DFT results

Co3Fe4 [R3, rhombohedral], pressurized to 10 GPa by PBE (remark: doubtful) => density of electronic states g(E) within roughly 0.2 eV on either side of the Fermi level 1.884 states/eV per atom, highest spin moment of any atom 1.501 μB
InCu3O2 [R-3m], +2.4% biaxial strain in the (0001) plane by PBEsol => density of electronic states g(E) within roughly 0.2 eV on either side of the Fermi level 0.060 states/eV per atom, strain energy Es 2.645 meV per atom, average in-plane stress (tensile positive) 1.097 GPa
Mn [Im-3m, cubic] by WC (remark: not the ground state) => density of electronic states g(E) within roughly 0.2 eV on either side of the Fermi level 2.076 states/eV per atom, mean carrier speed at the Fermi energy 2.683 10⁵ m/s, near-EF spin polarization 45.68 %, highest spin moment of any atom 0.740 μB [experimental value: Mn (α, I-43m): ordered moment = 2.32 μB (for Mn, site I, noncollinear antiferromagnetic state, Freeman-Watson form factor, neutron diffraction)]
TaNbN2 [P-6m2], -2.4% biaxial strain in the (0001) plane by PBE => density of electronic states g(E) within roughly 0.2 eV on either side of the Fermi level 0.059 states/eV per atom, strain energy Es 31.57 meV per atom, average in-plane stress (tensile positive) -19.71 GPa
CaCdPb [P-62m] by PBE+D3 => density of electronic states g(E) within roughly 0.2 eV on either side of the Fermi level 0.218 states/eV per atom
rock-salt VO [Fm-3m], on the lattice of VN by LAK => density of electronic states g(E) within roughly 0.2 eV on either side of the Fermi level 0.699 states/eV per atom, mean carrier speed at the Fermi energy 2.003 10⁵ m/s, near-EF spin polarization 75.85 %, highest spin moment of any atom 2.421 μB
CaCu2Se4Sr [P4/mmm, tetragonal], -2.25% biaxial strain parallel to (100) by PBE+D3 => density of electronic states g(E) within roughly 0.2 eV on either side of the Fermi level 0.327 states/eV per atom
CuGeSb2S5 [P3m1], +1% biaxial strain in the (0001) plane by LDA (VWN) => density of electronic states g(E) within roughly 0.2 eV on either side of the Fermi level 0.470 states/eV per atom